| crystal | symmetry | system | theory | remark | result | expt. |
|---|---|---|---|---|---|---|
| Mg4TiSiO8 | C2/m, No. 12 | neutral native O interstitial, 28-atom cell, chemical potentials of the pure elements | SevenNet-0 (machine-learned potential) | - | ΔE_f 1.3 eV | - |
| (110) Ca2PdAu surface | Fm-3m, No. 225 | 10.0 Å thick layer | HSE06 | - | E_vac − E_F 2.8 eV | - |
| AgZn2InS4 | I-42m, No. 121 | Hg-for-Zn substitution, substituted fraction x = 1/10 | PBEsol | - | theoretical maximum bandgap in the neighbourhood of the Fermi energy 0.855 eV; theoretical HOMO-LUMO gap 0.855 eV | undoped Ag0.5In0.5ZnS2 (alloy): optical gap = 1.95 eV (solid solution of ZnS and AgInS2) |
| ordered W0.2Mo0.8Se2 | Cm, No. 8 | freestanding sheet, number of layers: 1 | r2SCAN+SOC | - | m_h* (harmonic average over directions) 0.509 m0 | - |
| Ba4Sn2Bi5 | P2/m, No. 10 | - | HSE06 | - | formation enthalpy -0.8 eV per atom | - |
| ScMnRuSi2 | I-4m2, No. 119 | - | PBEsol+DMFT | - | maximum PM-phase persistent d-shell moment 2.592 Bohr magnetons; largest instantaneous d-electron local moment 2.967 Bohr magnetons | - |
| (11-20) LuScO3 surface | P63/mmc, No. 194 | 5.3 Å thick layer | PBEsol | - | ionisation energy 4.6 eV | - |
| Ag2In2Sn | P4/mbm | (100) surface, 16.4 Å film | HSE06 | - | E_vac − E_F 4.1 eV | - |
| FeNi4Al | C2/m | (100) surface, 15.2 Å film | PBEsol | - | N(E) within ~0.2 eV of E_F 0.895 states/eV per atom; DOS spin polarization near E_F -36.81 %; maximum local spin moment 2.584 Bohr magnetons | - |
| Sr2Ni4SnAs3 | P-4m2 | Pb substituting for Sn, 1 in 4 | r2SCAN | - | energy of substitution 0.7 eV | - |
| InGa4AlSb6 | P2, No. 3 | neutral vacant Sb site (next to 4 Ga), supercell of 24 atoms | HSE06 | - | theoretical HOMO-LUMO gap 0.000 eV | - |
| AlAsSiS | P3m1, No. 156 | freestanding sheet, 2 monolayers | HSE06+D3 | doubtful | conduction band minimum below the vacuum level 4.5 eV | - |
| (001) Fe4Co surface | Fmmm, No. 69 | 9.9 Å thick layer | HSEsol | - | net spin moment 2.7 μB per atom | - |
| HfCo4Ag | F-43m, No. 216 | Rh-for-Co substitution, substituted fraction x = 1/16 | PBEsol | doubtful | net spin magnetization integrated over the cell 17.39 Bohr magnetons | - |
| (111) IrPt3 surface | Pm-3m, No. 221 | 13.5 Å thick layer | HSEsol | doubtful | N(E) within ~0.2 eV of E_F 1.136 states/eV per atom | - |
| (110) L21 HfNi2Ga surface | - | 4.2 Å thick layer | r2SCAN | - | N(E) within ~0.2 eV of E_F 0.862 states/eV per atom | - |